Within PBEsol on r2SCAN+rVV10 geometries, a 180° domain wall on (10-10) in wurtzite-type GaN containing a N vacancy (zigzag IDB* wall, defect charge q = +1, A_wall = 99 Å² per defect, flat-wall switching path) (remark: not checked against measurements; uncorrected for its images' field, which can attract the wall) is found to have a barrier for the wall to step through the defect (easier direction) of 2.813 eV, a barrier for the wall to step through the defect (harder direction) of 2.997 eV, a highest overall climb for the wall to pass the defect (easier direction) of 3.541 eV and a highest overall climb for the wall to pass the defect (harder direction) of 3.548 eV.
Within transition-state theory on rev-vdW-DF2//r2SCAN+rVV10, MoO2Cl2 adsorbed on a full inhibitor layer of pyridine (bound by pyridine → C5H4N* + H*; 3.8 per nm²), less one molecule per cell, on clean C54-TiSi2(001) (lateral cell area: 1.57 nm²) (remark: not checked against measurements; the slab has a lower form; with estimated vibrations) is found to have a Arrhenius activation energy of molecular desorption (400 °C) of 1.38 eV, a log10 of the rate constant of molecular desorption in s⁻¹ (250 °C) of 4.6, a log10 of the rate constant of molecular desorption in s⁻¹ (400 °C) of 7.6 and a log10 of the rate constant of molecular desorption in s⁻¹ (550 °C) of 9.4.
interstitial O2 in a-InGaZnO with In:Ga:Zn = 2:1:1 (at a site beside a void where it rests at charge 0 as a triplet O2 molecule, with O bonded to In at 2.54 Å, In at 2.57 Å, and O bonded to no metal) was studied in HSE06 (relaxed in HSE06) (remark: a learned potential made the glass; not checked against measurements, and a related check on crystals missed; one site in one model; includes a lasting rearrangement of the glass), where its effective correlation energy U equals 0.24 eV.
Within ωB97M-V//ωB97X-D3(BJ), the reaction SiCl2(OH)2(g) + e⁻ → SiCl2(OH)⁺(g) + OH(g) + 2e⁻ (remark: not checked against measurements) is found to have a thermochemical threshold energy at 0 K of 13.08 eV.